First-principles data

Calculations on cubic NbMnRuAl (No. 216) with r2SCAN (remark: metallic, and in good metals electrons carry most of the heat) yield a B/G ratio of 2.42, a longitudinal sound velocity of 5.70 km s⁻¹, a transverse sound velocity of 2.94 km s⁻¹, a mean sound velocity v_m of 3.29 km s⁻¹, a characteristic Debye temperature Θ of 400 K and an amorphous limit of the lattice thermal conductivity of 1.1 W/m·K. Calculations on hexagonal ZrO with r2SCAN (remark: metallic, and in good metals electrons carry most of the heat) yield a B/G ratio of 1.66, a longitudinal sound velocity of 7.41 km s⁻¹, a transverse sound velocity of 4.28 km s⁻¹, a mean sound velocity v_m of 4.76 km s⁻¹, a characteristic Debye temperature Θ of 604 K and an amorphous limit of the lattice thermal conductivity of 1.6 W/m·K. Calculations on hexagonal Sr₂LaAg₆ (No. 191) with r2SCAN yield a DOS at E_F of 0.49 per eV per atom. Calculations on monoclinic Cs₂CePu₂Se₆ (No. 12) with r2SCAN+rVV10 yield a m_h* (∥ b) of 34 m_0 and a hole mass along the a-axis of 40 m_0. Calculations on Zr2MoCu (Fm-3m) with r2SCAN yield a calculated energy gap of 0.00 eV. With r2SCAN, we obtain for tetragonal TiRuPtGa (No. 119) an avg. Bader charge (Ti) of 1.54 e, an avg. Bader charge (Ru) of -0.70 e, an avg. Bader charge (Pt) of -1.30 e and an avg. Bader charge (Ga) of 0.46 e. With r2SCAN, we obtain for Mn2SbAs (P-6m2) a magnetic polarization J of 1.11 T and an electron spin polarisation at ε_F of 5 %. With r2SCAN, we obtain for orthorhombic MnRhP₂ (No. 26) a first-neighbor distance r(Rh–P) of 2.30 Å and a first-neighbor distance r(Mn–P) of 2.34 Å.